Computed values

With r2SCAN on HSE06 geometries, we obtain for Cu on La's site in hexagonal La2O3 (space group P-3m1) (charge +1, spin 1/2, about C1 symmetry, nucleus: La with 7 O at 2.34 to 2.82 Å, 2.73 Å from the atom with the most spin) (remark: a lower, rearranged state exists) an atomic spin population (Voronoi partitioning) of -0.006 electrons.
Calculations on a single Ge impurity atom in amorphous BN with sp² bonding (mean of per-cell minimum-energy sites) with HSE06 on r2SCAN geometries (remark: not checked against measurements; the glass is a bond-switching model; the guest binds to a flaw of the glass in some cells) yield an ε(0/2+) − E$_{v}$ of 1.21 eV.
Calculations on the splitting of Al(CH$_{3}$)$_{3}$* into Al(CH$_{3}$)$_{2}$* and CH$_{3}$* on the aluminum-terminated (110) face of Al$_{3}$Ta already carrying 7.2 adsorbed bromine atoms per square nanometer (slab cell with a surface area of 1.4 nm²) with RPBE//rev-vdW-DF2 (remark: the layer has a lower arrangement that the search missed; the surface itself rearranges; counts from the reactant's rearranged layer; may include a further rebuilding of the surface; any barrier to entering the layer is left out) yield an apparent activation energy relative to the gas-phase reactant of 0.83 eV.
With dielectric-dependent r2SCAN hybrid on r2SCAN geometries, we obtain for substitutional Si on the P site at the Ga core of the Lomer edge dislocation in cubic GaP (space group F$\bar{4}$3m, #216) (Burgers vector 1/2⟨110⟩, line along ⟨110⟩, glide plane (001), core structure: 5/7 ring, one defect per 15.4 Å of line) (remark: the same calculation in r2SCAN missed its lab check in Si; includes the potential of a charged line, which depends on the cell; the crystal between the cell's cores is strongly sheared) a dislocation binding energy of the defect with charge -1, positive if attractive of 0.53 eV.
With r2SCAN+rVV10, we obtain for the reaction O-H* + SiMe3(NHSiMe3) → O-SiMe3* + SiMe3(NH2) (first ligand exchange) on hydroxylated monoclinic HfO2(-111), with 2.3 terminal OH and 2.3 bridging OH per nm² (1.31 nm² cell) (remark: this method missed its lab check on barriers; a higher saddle may lie on the way; a more strongly bound state lies off this path; other bonds change too; the barrier may be largely the molecule's release from another site) a barrier height referenced to the adsorbed state of 0.73 eV.
With r2SCAN on HSE06 geometries, we obtain for an Au-on-Ga substitution (AuGa) in wurtzite GaN (space group P6$_{3}$mc, #186) (charge +1, spin 3/2, about C3v symmetry, nucleus: Ga with 4 N at 1.94 to 1.96 Å, 3.23 Å from the atom with the most spin, mean of 3 alike) (remark: the isotropic part lacks core polarization; in a test radical the isotropic part was over 25% off the all-electron value) a ⁶⁹Ga isotropic hyperfine coupling of -17.5 MHz and a dipolar hyperfine coupling T(⁶⁹Ga) (A∥ = A$_{iso}$ + 2T) of 0.88 MHz.
Calculations on an isolated Co adatom on Cu(110) under 1.5% biaxial tensile strain with r2SCAN+rVV10 (remark: not checked against measurements; the adatom is metastable, as it's lower once it enters or rearranges the surface) yield a hopping diffusion barrier E$_{hop}$ along the lowest-barrier direction of 0.345 eV, a surface migration energy by the hopping mechanism, second easiest direction of 1.470 eV and an exchange diffusion barrier with a surface atom of 0.373 eV.
With rev-vdW-DF2//r2SCAN+rVV10, we obtain for the etch step (*N)3Si(NH2) + HF(g) + HF(g) → (*N)2SiF(NH2) + *NH + HF(g) (HF breaking the Si-N back bond, with a second HF as the proton's relay) on amorphous Si3N4 with 4.3 NH2 and 4.3 NH per nm² (one Si at the site coordinated before the step to N at 1.73, 1.73, 1.79 and 1.79 Å, 1.16 nm² simulation cell) (remark: r2SCAN+rVV10 missed its lab check on barriers; a higher saddle may lie on the way; its edge-sharing tetrahedra may be unusually reactive; one patch of a glass that a learned potential made; one site of one small amorphous model; the saddle may be that of another motion; the surface is metastable, as it has a lower form) an E(TS) − E(adsorbed state) of 0.84 eV.
With HSE06 on r2SCAN geometries, we obtain for an O atom (bonded to 1 In and 2 Ga; to 2 In and 1 Ga without the defect; 3.57 Å from the defect) at an O vacancy (charge +2; the missing O was bonded to 1 In and 2 Ga; nearest metals In at 1.9 Å, Ga at 2.5 Å, Ga at 2.6 Å, Ga at 3.0 Å and Ga at 3.3 Å) in a-In–Ga–Zn–O with cation ratio In:Ga:Zn = 2:3:1 (remark: such values missed their lab check; a learned potential made the glass) a ¹⁷O C_Q of 6.16 MHz.
Calculations on B in-diffusion at Si-terminated NbSi$_{2}$(10$\bar{1}$2) (1.0 B atoms per nm², from the lowest-energy adsorption site to the lowest-energy subsurface site at depth ≤ 2.15 Å) with rev-vdW-DF2 (remark: not checked against measurements; the highest saddle may be that of a move along the surface) yield a ΔZPE‡ of -0.04 eV and an attempt frequency at 300 °C of 8.7e+12 s⁻¹.
Calculations on an N atom (bonded to H, C and Si; accepting an H bond from O) of intact adsorbed SiH2(NHtBu)2 on ZrO$_{2}$($\bar{1}$11) (monoclinic, hydroxylated, bridging OH at 4.5 nm⁻²) (surface concentration Γ = 0.75 nm⁻²) with PBEsol ΔSCF on r2SCAN+rVV10 geometries (remark: not checked against measurements; a bond of the surface opens) yield a core-level N 1s binding-energy shift (relative to N bonded to H, C and Si in gaseous SiH2(NHtBu)2) of -0.73 eV.
With HISS, we obtain for an As-on-N substitution (AsN) in wurtzite AlN (space group P6$_{3}$mc, #186) (net magnetization 2 μB (q = +2), 1 μB (q = +1)) (remark: the spin is unsure) a total mass-weighted distortion ΔQ (+2/+1) of 1.56 amu^½ Å and a maximum ionic displacement between the +2 and +1 charge states of 0.14 Å.
Calculations on N$_\text{i}$ diffusion in cubic NiSi$_{2}$ (space group Fm$\bar{3}$m, #225) (N$_{2}$ atmosphere at 1 bar, treated as a dilute solid solution with no compound precipitation) with PBEsol + harmonic transition-state theory on rescaled r2SCAN geometries and vibrations (remark: not checked against measurements) yield a log₁₀[Φ/(atoms m⁻¹ s⁻¹)] at 100 °C of -4.0, a log₁₀[Φ/(atoms m⁻¹ s⁻¹)] at 400 °C of 6.3 and a log₁₀[Φ/(atoms m⁻¹ s⁻¹)] at 800 °C of 11.0.
Calculations on SiI2OCH(CH2N(CH3)2)(CH3) adsorbed on Ni/Si-terminated NiSi(111) precovered with 10.4 O per nm² (slab cell with a surface area of 1.54 nm²) with r2SCAN+rVV10//rev-vdW-DF2 (remark: the same calculation in rev-vdW-DF2 missed its lab check on clean surfaces; the surface itself rearranges; the layer rearranges into a lower form than its reference; an adsorbed state may be short-lived; may include a further rebuilding of the surface) yield a formation energy (against CH4(g), NH3(g), H2O(g), SiH4(g), HI(g) and H2(g)) of 1.28 eV and a change in adsorbate binding energy from the clean surface (positive = weakened, negative = strengthened) of 1.08 eV.
With RPBE//rev-vdW-DF2, we obtain for Ir(acac)3 adsorbed on Ir(211) precovered with 5.5 NH per nm² (1.82 nm² cell, acac: acetylacetonate) (remark: the same calculation in rev-vdW-DF2 missed its lab check on clean surfaces; the layer rearranges into a higher form than its reference, and a lower one may exist; the search may have missed a lower arrangement of the layer) a chemisorption or physisorption energy (negative if bound) of 2.13 eV and a change in adsorbate binding energy from the clean surface (positive = weakened, negative = strengthened) of 2.47 eV.
Calculations on a Ga atom (neighbours O at 1.85, 1.86 and 1.87 Å; H at 1.55 Å; nearest metal Ga at 3.04 Å; 1.55 Å from the defect) at an O vacancy holding one H (charge +1; as H on metal; the missing O was bonded to 3 Ga; nearest metals Ga at 1.9 Å, Ga at 2.1 Å, Ga at 2.4 Å, Ga at 3.4 Å and Ga at 3.6 Å) in amorphous In-Ga mixed oxide with a molar In-to-Ga ratio of 1:5 with LAK ΔSCF on r2SCAN geometries (remark: not checked against measurements; a learned potential made the glass; includes a lasting rearrangement of the glass; without the cell's charged background, about 0.2 eV higher per unit of positive charge) yield a Ga 2p BE shift vs. mean Ga BE of the defect-free film of -0.38 eV.
With r2SCAN on HSE06 geometries, we obtain for a Re-on-Si substitution (ReSi) in 4H-CSi (4H polytype, charge +1, spin 1, on the quasi-cubic site of Si, about C3v symmetry, nucleus: Si with 4 C at 1.88 to 1.90 Å, 3.16 Å from the atom with the most spin, mean of 9 alike) (remark: the isotropic part lacks core polarization) a ²⁹Si a$_{iso}$ of -26.9 MHz and an anisotropic ²⁹Si hyperfine constant b (A∥ = a + 2b) of -2.23 MHz.
Calculations on the C-Ge pair (CO–GeAl) in sapphire (Al$_{2}$O$_{3}$) (charge +1, spin 1, about C1 symmetry, nucleus: Al with 5 O at 1.82 to 2.04 Å and 1 C at 2.11 Å, 2.11 Å from the atom with the most spin) with r2SCAN on HSE06 geometries yield a ²⁷Al C$_{Q}$ of -4.01 MHz and an atomic spin population (Voronoi partitioning) of 0.035 electrons.
With HSE06 ΔSCF on r2SCAN+rVV10 geometries, we obtain for a Zr atom (in Cl3Zr; bonded to 3 Cl, and to 2 O of the surface) of the adsorbed product of the step O-H* + ZrCl4 → O-ZrCl3* + HCl on Ge(100)-(2×1), with one OH and one H on each dimer, and every OH on the same side of the row (coverage 0.78 per nm²) (remark: its lab check passed, but had no case like this; its calibration, in a metal, may not carry over; the product may have lower forms; less sure, as electrons probably drifted into a level that the hole pulls down; less sure for a transition metal in a compound) a Zr 3d5/2 core ionization energy (relative to the vacuum level of the surface with no adsorbate, calibrated using one experimental peak) of 186.52 eV.
With r2SCAN molecular dynamics, we obtain for a primary Si recoil in O$_{2}$Si (α-quartz type, PKA coordinated by 4 O, 180-atom supercell, 0 K, recoil direction [-0.41 0.18 0.24 -1], 51° from the direction to a bonded neighbor, impact parameter 1.2 Å with the O atom 1.1 Å ahead) (remark: not checked against measurements) a stored defect energy after relaxation (32.6 eV PKA) of 9.51 eV, a stored defect energy after relaxation (35.7 eV PKA) of 10.76 eV, a stored defect energy after relaxation (39.1 eV PKA) of 17.91 eV and a stored defect energy after relaxation (42.8 eV PKA) of 18.62 eV.
With DFT-r2SCAN, we obtain for the Be-vacancy pair (BeGa–VAs) in zinc-blende AsGa (charge +2, C3v symmetry, atom: the defect's Be, with 3 As as neighbours) a highest single-atom vibrational wavenumber with all other atoms frozen of 546 cm^-1, a second-highest vibrational wavenumber from the single-atom partial Hessian (all other atoms frozen) of 545 cm^-1 and a lowest principal Einstein frequency of the atom with the rest of the lattice held fixed of 305 cm^-1.
Calculations on the decomposition of surface-bound SiH$_{3}$Br to surface-bound SiH$_{3}$ and bromine adatom on Mo(110) with optB88-vdW//rev-vdW-DF2 (remark: the same calculation in rev-vdW-DF2 missed its lab check; the path may rise further; it probably has a faster way to split; only an estimate, as no saddle converged) yield an E$_{a}$ from the adsorbed reactant of 0.07 eV and an apparent activation energy relative to the gas-phase reactant of -2.30 eV.
With HSE06 ΔSCF on r2SCAN+rVV10 geometries, we obtain for a surface Ga atom (bonded to 3 O, and to Mo of the adsorbate; level with the adsorbate-free surface's top heavy atom) beside intact adsorbed Mo(CO)6 on bare β-Ga2O3(010) (coverage 0.73 per nm²) (remark: its lab check passed, but had no case like this; the surface is metastable, as it has a lower form) a Ga 2p3/2 binding energy shift relative to the substrate peak of 0.78 eV.
With r2SCAN with semicore states, we obtain for an O atom (bonded to 1 In and 3 Zn at 1.89 to 2.20 Å) in amorphous In-Zn mixed oxide with a molar In-to-Zn ratio of 1:2 (quenched structure 4, no defects) (remark: such values missed their lab check; a learned potential made the glass; the sign means little, as η is near 1) a ¹⁷O C_Q of 1.23 MHz.
With HSE06 on r2SCAN geometries, we obtain for a Zn atom (bonded to 4 O; 3.52 Å from the defect) at interstitial H (charge -1; as H on metal; nearest metals Zn at 1.6 Å, Ga at 1.8 Å, Zn at 2.4 Å, Ga at 3.0 Å and Zn at 3.1 Å) in amorphous Ga-Zn mixed oxide with a molar Ga-to-Zn ratio of 1:1 (remark: such values missed their lab check; a learned potential made the glass; usually not the lowest form at this charge) an electric quadrupole interaction constant C_Q(⁶⁷Zn) of 22.3 MHz.
With RPBE//r2SCAN+rVV10, we obtain for the reaction O-In(NMe2)2* + H2O → O-In(NMe2)(OH)* + HNMe2 (co-reactant's ligand exchange; following O-H* + In(NMe2)3 → O-In(NMe2)2* + HNMe2; the grafted In is bonded to two O of the surface) on hydroxylated bixbyite In$_{2}$O$_{3}$(111) with 3.4 bridging OH/nm² (in-plane supercell area 1.78 nm²) (remark: not checked against measurements) an adsorption energy before reaction, E(adsorbed) − E(separated) of -0.65 eV, an overall reaction energy, from separated reactants to separated products of -0.41 eV, a reaction energy ΔE, separated reactants → separated products, at the most favorable site found of -0.40 eV, an E$_{rxn}$ with the gaseous product still adsorbed, relative to the separated reactants of -0.35 eV and a desorption energy of the gas-phase product of -0.06 eV.
With r2SCAN+rVV10, we obtain for a surface Si atom (bonded to 3 Si, and to Ru of the adsorbate; 4.4 Å below the adsorbate-free surface's top heavy atom) beside reacted RuO4 (split into ORu (on Si) and 3 × O (on Si)) on Si(100)-(2×1) with every dimer capped by one NH$_{2}$ and one H, the NH$_{2}$ groups aligned on one side of the row (surface concentration Γ = 0.85 nm⁻²) (remark: other products may be lower) a shortest Si–Si bond length of 2.25 Å, an upper end of the Si–Si bond-length range of 2.39 Å and a bond length between surface Si and adsorbate Ru of 2.29 Å.
With RPBE//r2SCAN+rVV10, we obtain for the reaction NiI* + F* + SiI4(g) → NiI2* + SiFI3(g) at a top Ni atom (originally bonded to 5 F) on NiF$_{2}$(110) slab (1.20 nm² slab cell) (remark: not checked against measurements) a reaction energy of the ligand's uptake of 0.03 eV.
With DFT (LDA), we obtain for yttrium-doped AlN, hexagonal BN-like polymorph with planarity enforced, 8.33% cation-site doping (film constrained in plane to the (0001) net of the wurtzite phase, equibiaxial strain -3%, alloy modeled by one Al$_{44}$Y$_{4}$N$_{48}$ SQS) (remark: not checked against measurements) a relative energy with respect to the wurtzite film of 623.1 meV per formula unit.
With ωB97M-V/SMD//B3LYP-D4, we obtain for the aqueous cleavage of the Ge-O bond of Ge(OH)3-OSiH3 (a cluster model of SiGe's oxide) by F⁻ (1 further explicit water, etchant at 1 mol/L, associative path) (remark: this method missed its lab check; with so few waters the barrier may be far off) a gas-phase ΔE$_{el}$ part of the activation Gibbs energy at 25 °C of 24.8 kJ/mol, a continuum solvation contribution to ΔG‡ at 25 °C of 35.4 kJ/mol, a ZPE contribution to ΔG‡ at 25 °C of -1.3 kJ/mol, a thermal enthalpy contribution to ΔG‡ at 25 °C of -3.7 kJ/mol and an entropy term (-TΔS) of the free energy barrier at 25 °C of 5.9 kJ/mol.
With B3LYP-D4/C-PCM, we obtain for the first intermediate in the aqueous cleavage of the B-O bond of B(OH)2-OSi(OH)3 (a cluster model of borosilicate glass) by HF (2 further explicit waters, etchant at 1 mol/L, associative path; at this point: adduct) a B(central)–O(leaving) bond length of 1.459 Å, an interatomic distance between B and F in the new bond of 1.435 Å and an angle of the new bond relative to the bond to the leaving group of 108 degrees.
Calculations on Ca-substituted Pbca HfO$_{2}$ (antipolar orthorhombic), Ca/(all cations) = 6.25%, compensating O vacancy site fraction = 3.12% (in-plane lattice fixed to the polar phase's (111) plane at +2% biaxial strain, most stable orientation of this phase, one Hf$_{30}$Ca$_{2}$O$_{62}$ special quasirandom structure) with DFT-PBEsol (remark: not checked against measurements) yield an energy difference from the polar Pca2_1 film, E − E$_{film}$(Pca2_1) of -9.1 meV per formula unit.